Q: What does HISS give for Hf substituting for In, with H added, near the a-HfO₂/a-In₂O₃ interface (3.0 Å into the amorphous In2O3 from interface 1) (remark: one site in one model; a metastable level in HSE06; the glass itself may hold the carrier; the same calculation in HSE06 missed its lab check)?
A: The (+3/+2) charge transition level above the a-In₂O₃ VBM is 0.36 eV.